r²SCAN+rVV10 predicts that Ti₅Si₃(10-10) deposited on YN(100) has a shortest film–substrate distance of 2.01 Å and a potential step due to the interface dipole of 1.33 eV.

r²SCAN+rVV10 predicts that Pd(001) on C(110) (diamond structure) (remark: this method failed its lab check) has a work of separation of 4.24 J m-2, a work of adhesion (limited to the metal's work of cohesion) of 4.20 J m-2 and an equilibrium wetting angle θ_eq of 0 degrees. Experimentally, Pd on C (graphite) has a work of adhesion of 2.5 J/m² (1833 K, liquid metal, contact angle).